Simulation summary

crystal; space group; system; theory; remark; result; lab value
orthorhombic GdFeO3; -; -; r2SCAN meta-GGA; the magnetic order is undecided; "site magnetic moment (max.) 6.85 μ_B; spontaneous magnetization 0.00 T; FM stabilisation energy against the most favourable competing order -150 meV per magnetic atom"; saturation magnetisation 0.0094 T (orthoferrite, weak net moment)
NaCl-type CeN; -; (311) surface; DFT-LDA; -; surface formation energy 1.70 J/m2; -
KLiBeH4; P63; -; r2SCAN meta-GGA; -; bulk modulus 23 GPa; -
Ga1 Ge1 Hf1; Cmcm, orthorhombic; -; r2SCAN meta-GGA; -; "ρ_calc 10.06 g/cm³; decomposition energy (negative if stable) 19 meV/atom; E_coh per atom 4.85 eV/atom; N(EF) 0.36 per eV per atom"; -